At the PBE+U level, Ta3VSe10 (Amm2) shows a calculated band-gap energy of 0.39 eV.

At the GW (G₀W₀@PBE) level, 3R-molybdenum disulfide (R3m) (under uniaxial strain of +0.8% in the [11-20] direction) shows a calculated band-gap energy of 1.12 eV.